{"compound": "Al4SbAs3", "space_group": "P-43m, #215", "method": "PET-OMAD-S (machine-learned potential)", "incompressibility [GPa]": 62}
{"compound": "CuAu-ordered InGaP2", "space_group": "P-4m2, #115", "method": "DFT-PBE", "incompressibility [GPa]": 67}
{"compound": "ZnCdO2", "space_group": "P4/mmm, #123", "method": "DFT-PBEsol", "incompressibility [GPa]": 161}
{"compound": "Zn2NCl", "space_group": "R3m, #160", "method": "PBE+D3(BJ)", "incompressibility [GPa]": 49}
{"compound": "Ge", "method": "DFT (LDA)", "incompressibility [GPa]": 73, "experiment": "bulk modulus 75 GPa (diamond, single crystal, adiabatic)"}
{"compound": "PdPt3Ge2Si2", "space_group": "Pm, #6", "method": "PET-MAD-S 1.6 (machine-learned potential)", "incompressibility [GPa]": 152}
{"compound": "CoPtNi", "space_group": "P3m1, #156", "method": "MACE-MPA-0 (machine-learned potential)", "incompressibility [GPa]": 216}
{"compound": "IrMoO5", "space_group": "Amm2", "method": "SevenNet-0 (machine-learned potential)", "incompressibility [GPa]": 176}
{"compound": "Ti3SiC4", "space_group": "P-43m, #215", "method": "DFT-PBEsol", "incompressibility [GPa]": 179}
{"compound": "Mn3Zn2Al", "space_group": "P4/mmm, #123", "method": "DFT-PBE", "incompressibility [GPa]": 114}
{"compound": "HfTiSbP", "space_group": "P63mc, #186", "method": "PET-OMat-S (machine-learned potential)", "incompressibility [GPa]": 115}
{"compound": "Ga2AlPAs2", "space_group": "Cm", "method": "DFT-PBEsol", "incompressibility [GPa]": 75}